Calculated properties

Formula; Symmetry; Case; Theory; Result
Mg2SnSiN4; I-4; (100) surface, 11.8 Å film; GGA-PBE; "avg. NN distance r_NN 1.878 angstrom; film thickness (nucleus to nucleus) 11.11 angstrom; shortest interatomic contact 1.726 angstrom"
ordered Mg0.5Zn0.5S0.5Se0.5(11-20) surface; P3m1; d_slab = 8.1 Å; GGA-PBE; "avg. NN distance r_NN 2.385 angstrom; film thickness (nucleus to nucleus) 6.752 angstrom; shortest interatomic contact 2.290 angstrom"
LuTaO4; Pc; (010) surface, 10.1 Å film; DFT-LDA; "avg. NN distance r_NN 1.956 angstrom; film thickness (nucleus to nucleus) 9.494 angstrom; shortest interatomic contact 1.834 angstrom"
MoHfN2O2(110) surface; C2/m; d_slab = 11.2 Å; r²SCAN; "avg. NN distance r_NN 1.863 angstrom; film thickness (nucleus to nucleus) 10.46 angstrom; shortest interatomic contact 1.701 angstrom"
ZrYbSi2(010) surface; Amm2; d_slab = 4.1 Å; GGA-PBE; "avg. NN distance r_NN 2.614 angstrom; film thickness (nucleus to nucleus) 2.882 angstrom; shortest interatomic contact 2.408 angstrom"
hexagonal graphite (C); -; free-standing 2D crystal, N = 2 layers; r2SCAN+rVV10; "avg. NN distance r_NN 1.418 angstrom; vertical distance between the top and bottom atoms 3.389 angstrom; avg. interlayer spacing 3.389 angstrom"
TaAlO4(001) surface; P2/c; d_slab = 7.4 Å; GGA-PBE; "avg. NN distance r_NN 1.877 angstrom; film thickness (nucleus to nucleus) 6.573 angstrom; shortest interatomic contact 1.844 angstrom"
Pt2Ge3(001) surface; Pnma; d_slab = 9.3 Å; GGA-PBEsol; "avg. NN distance r_NN 2.455 angstrom; film thickness (nucleus to nucleus) 8.209 angstrom; shortest interatomic contact 2.415 angstrom"
GeSiN2O(100) surface; P2_1; d_slab = 19.3 Å; GGA-PBE; "avg. NN distance r_NN 1.699 angstrom; film thickness (nucleus to nucleus) 17.83 angstrom; shortest interatomic contact 1.611 angstrom"
HfZrVTe6; Cm; sheet, 1 layer; PBE+D3(BJ); "avg. NN distance r_NN 2.803 angstrom; vertical distance between the top and bottom atoms 3.694 angstrom; unit-cell parameter a 3.778 angstrom; cell parameter along the b axis 19.63 angstrom"
AlGa2As3(100) surface; Imm2; d_slab = 10.2 Å; GGA-PBE; "avg. NN distance r_NN 2.475 angstrom; film thickness (nucleus to nucleus) 8.623 angstrom; shortest interatomic contact 2.444 angstrom"
AlMo2WN4(010) surface; Cm; d_slab = 7.7 Å; GGA-PBE; "avg. NN distance r_NN 1.924 angstrom; film thickness (nucleus to nucleus) 6.426 angstrom; shortest interatomic contact 1.804 angstrom"